First-principles data

With HSE06 on r2SCAN geometries, we obtain for a Ga atom (bonded to 4 O; 3.40 Å from the defect) at an O vacancy (charge +2; the missing O was bonded to 1 In, 1 Ga and 1 Zn; nearest metals Ga at 2.2 Å, In at 2.3 Å, Zn at 2.3 Å, Zn at 2.7 Å and Zn at 3.2 Å) in amorphous InGaZnO4 quenched at 3 K/ps (remark: such values missed their lab check; a learned potential made the glass; the sign means little, as η is near 1) a ⁷¹Ga QCC (C_Q) of -20.2 MHz.

With r2SCAN, we obtain for a Ga atom (bonded to 4 O; 3.73 Å from the defect) at an O vacancy (charge 0; the missing O was bonded to 3 Ga; nearest metals Ga at 1.3 Å, Ga at 1.8 Å, Ga at 1.9 Å, Ga at 3.2 Å and Ga at 3.4 Å) in non-crystalline Ga2O3 (remark: such values missed their lab check; a learned potential made the glass; includes a lasting rearrangement of the glass) a ⁷¹Ga QCC (C_Q) of -18.5 MHz and a ηQ of 0.56.

Calculations on a Ga atom (bonded to 4 O; 3.78 Å from the defect) at interstitial H (charge -1; as a hydroxyl; nearest metals Ga at 2.5 Å, Ga at 2.5 Å, Zn at 2.9 Å, Ga at 3.0 Å and Ga at 3.2 Å) in amorphous GaZnO_x (Ga/Zn = 2/1) with HSE06 on r2SCAN geometries (remark: such values missed their lab check; a learned potential made the glass; metals trap two of the electrons, and in HSE06 such forms are almost never as stable as charge +1; includes a lasting rearrangement of the glass) yield a ⁷¹Ga QCC (C_Q) of 25.4 MHz.

With HSE06 on r2SCAN geometries, we obtain for a Ga atom (bonded to 5 O; to 4 O without the defect; 3.51 Å from the defect) at an O vacancy (charge +2; the missing O was bonded to 3 Ga; nearest metals Ga at 1.7 Å, Ga at 1.9 Å, Zn at 3.1 Å, Zn at 3.3 Å and Ga at 3.4 Å) in amorphous In-Ga-Zn-O (In:Ga:Zn = 1:3:2) (remark: such values missed their lab check; a learned potential made the glass; includes a lasting rearrangement of the glass) a ⁷¹Ga QCC (C_Q) of -12.2 MHz.

With r2SCAN with semicore states, we obtain for a Ga atom (bonded to 5 O at 1.81 to 2.02 Å) in amorphous In-Ga-Zn-O (In:Ga:Zn = 3:1:1) (melt-quench model no. 1, without defects) (remark: such values missed their lab check; a learned potential made the glass) a ⁷¹Ga QCC (C_Q) of 13.8 MHz.

With HSE06 on r2SCAN geometries, we obtain for a Ga atom (bonded to 4 O at 1.84 to 1.87 Å) in amorphous In-Ga-Zn oxide (In:Ga:Zn = 2:2:1) (defect-free, quenched sample 4) (remark: such values missed their lab check; a learned potential made the glass) a ⁷¹Ga QCC (C_Q) of -10.1 MHz.

With r2SCAN, we obtain for a Ga atom (bonded to 4 O; 3.61 Å from the defect) at an O vacancy holding one H (charge +1; as H on metal; the missing O was bonded to 1 In, 1 Ga and 1 Zn; nearest metals Ga at 1.6 Å, Zn at 2.0 Å, In at 2.4 Å, Zn at 3.5 Å and Zn at 3.7 Å) in amorphous In-Ga-Zn-O (In:Ga:Zn = 2:1:2) (remark: such values missed their lab check; a learned potential made the glass) a ⁷¹Ga QCC (C_Q) of -20.4 MHz and a ηQ of 0.14.

With r2SCAN with semicore states, we obtain for a Ga atom (bonded to 4 O at 1.81 to 1.90 Å) in amorphous GaZnO_x (Ga/Zn = 1/1) (melt-quench model no. 2, without defects) (remark: such values missed their lab check; a learned potential made the glass) a ⁷¹Ga QCC (C_Q) of 26.4 MHz.